Computed values

α-cristobalite SiO2(101) with 4.9 single silanols per nm², band of the Si-O stretch of O bonded to Hf and Si (mixed with the Hf-O stretch of O bonded to Hf and Si; one mode per cell) at the reacting site before the step O-HfCl3* + HCOOH → O-HfCl2(O2CH)* + HCl (earlier: HfCl4 binds at O-H and loses Cl as HCl), 1.6 nm² cell by r2SCAN+rVV10 (remark: not checked against measurements) → surface-normal component of the infrared intensity per cell 380 km/mol